Simulation summary

Compound  Symmetry  Method  Result
Sr2Cu3InGe4  P-4m2  DFT-r2SCAN  3d orbital population per Cu atom (occupied states) 9.7; copper 3d band centre (filled states only, Fermi level at zero) -3.24 eV; 5s orbital population per In atom (occupied states) 1.0; indium 5s band centre (filled states only, Fermi level at zero) -6.68 eV; 5p orbital population per In atom (occupied states) 2.2; indium 5p band centre (filled states only, Fermi level at zero) -4.27 eV
cubic Zn4RuZr  F-43m, cubic  DFT-r2SCAN  4d orbital population per Zr atom (occupied states) 3.5; band center ε_4d − E_VBM of occupied Zr states -2.63 eV; 4d orbital population per Ru atom (occupied states) 7.7; band center ε_4d − E_VBM of occupied Ru states -2.12 eV; 3d orbital population per Zn atom (occupied states) 9.9; band center ε_3d − E_VBM of occupied Zn states -7.90 eV